First-principles data

We ran r2SCAN+rVV10 on RbAg₂CuTe₂ (space group No. 12) and found that its average Bader charge of Rb is 0.79 e, its average Bader charge of Ag is 0.11 e, its average Bader charge of Cu is 0.20 e and its average Bader charge of Te is -0.61 e.

We ran DFT-r2SCAN on Y₄ZnGa₃ (space group No. 123) and found that its ε_2^inter(3 eV) is 15 and its ε_2^inter(5 eV) is 5.7.

When Ag2MnGeS4 (space group I-4) is calculated with DFT-r2SCAN, the CBM effective mass is 0.31 m_e.

We ran r2SCAN+U+rVV10 on CsTlCuCl₄ (space group No. 11) and found that its principal component of the electric field gradient at the cesium site is -0.46 ×10²¹ V/m², its asymmetry parameter of the electric field gradient at Cs is 0.10, its absolute value of eQV_zz/h at the cesium nucleus is 0.038 MHz, its Cs NQR frequency ν_NQR (highest line) is 0.008 MHz, its principal component of the electric field gradient at the thallium site is 8.10 ×10²¹ V/m² and its asymmetry parameter of the electric field gradient at Tl is 0.33.